PBEsol+DMFT gives AgCuF3 (Pnma) a highest long-lived on-site d-electron moment in the paramagnetic (PM) phase of 0.962 Bohr magnetons and a largest instantaneous d-shell magnetic moment of 0.982 Bohr magnetons. PBEsol+DMFT gives Pb substituting for Rh in RhFeNi2O6 (R3) (1 in 4) a highest long-lived on-site d-electron moment in the paramagnetic (PM) phase of 4.565 Bohr magnetons and a largest instantaneous d-shell magnetic moment of 4.618 Bohr magnetons. PBEsol+DMFT predicts that a neutral V$_\text{Nb}$ center in Nb-Co compound NbCo$_7$ (Fm$\bar{3}$m, cubic) (32 atoms per supercell) has a highest long-lived on-site d-electron moment in the paramagnetic (PM) phase of 0.702 Bohr magnetons and a largest instantaneous d-shell magnetic moment of 1.734 Bohr magnetons. PBEsol+DMFT predicts that the (110) face of Fe-Rh-Co-Ga compound FeRhCoGa (F$\bar{4}$3m, cubic) (slab thickness = 4.1 Å) has a highest long-lived on-site d-electron moment in the paramagnetic (PM) phase of 2.801 Bohr magnetons and a largest instantaneous d-shell magnetic moment of 2.949 Bohr magnetons. PBEsol+DMFT gives a neutral As vacancy in ZnMnAsO (P4/nmm) (32-atom cell) a highest long-lived on-site d-electron moment in the paramagnetic (PM) phase of 4.663 Bohr magnetons and a largest instantaneous d-shell magnetic moment of 4.697 Bohr magnetons. PBEsol+DMFT gives a neutral V$_\text{Sn}$ center in Co-Pt-Sn compound CoPt$_6$Sn (P4/mmm, tetragonal) (32 atoms per supercell) a highest long-lived on-site d-electron moment in the paramagnetic (PM) phase of 1.884 Bohr magnetons and a largest instantaneous d-shell magnetic moment of 2.029 Bohr magnetons. PBEsol+DMFT gives a neutral V$_\text{Cu}$ center in Mn-Cu-Al compound Mn$_4$CuAl$_5$ (P4/mmm, tetragonal) (40 atoms per supercell) a highest long-lived on-site d-electron moment in the paramagnetic (PM) phase of 2.629 Bohr magnetons and a largest instantaneous d-shell magnetic moment of 3.000 Bohr magnetons. PBEsol+DMFT predicts that orthorhombic MnAl$_6$ has a highest long-lived on-site d-electron moment in the paramagnetic (PM) phase of 0.242 Bohr magnetons, a largest instantaneous d-shell magnetic moment of 1.886 Bohr magnetons and a ratio of the quasiparticle effective mass to the band mass of 1.208.